Calculated properties

- Ru$_{2}$NiAl$_{3}$ (P4/mmm), at the lattice parameters of Fe$_{2}$NiAl$_{3}$: DFT (LDA) average DOS within approximately ±0.2 eV of the Fermi level 0.514 states/eV per atom
- PdNi2In (I-4m2): optB86b-vdW+SOC average DOS within approximately ±0.2 eV of the Fermi level 1.210 states/eV per atom
- Hf2CS (P63/mmc), on the lattice of Hf2CSe: DFT (LDA) average DOS within approximately ±0.2 eV of the Fermi level 0.186 states/eV per atom
- Ag2Se3 (Immm), on the lattice of Ag2Te3: r2SCAN+SOC average DOS within approximately ±0.2 eV of the Fermi level 0.601 states/eV per atom
- FeCoPtPd (Pmmm): PBEsol+SOC average DOS within approximately ±0.2 eV of the Fermi level 0.748 states/eV per atom, largest local magnetic moment (spin contribution) 2.970 μ_B, max. abs. orbital moment on a single atom 0.091 μ_B
- rhodium (Fm$\bar{3}$m), (110) in-plane biaxial strain of -2%: HISS average DOS within approximately ±0.2 eV of the Fermi level 0.721 states/eV per atom, mean Fermi speed 9.034 10⁵ m/s, E(ε) − E(0) 20.77 meV atom⁻¹, average of the two in-plane principal stresses (tension taken as positive) -12.88 GPa
- Li$_{3}$Cu$_{7}$ (C2/m), at the lattice parameters of Au$_{3}$Cu$_{7}$: DFT-PBEsol average DOS within approximately ±0.2 eV of the Fermi level 0.326 states/eV per atom
- ZrAu$_{3}$ (Pmmn), +3% biaxial strain parallel to (010), zero out-of-plane strain: DFT-HSE06 average DOS within approximately ±0.2 eV of the Fermi level 0.422 states/eV per atom, E(ε) − E(0) 33.10 meV atom⁻¹, average of the two in-plane principal stresses (tension taken as positive) 8.987 GPa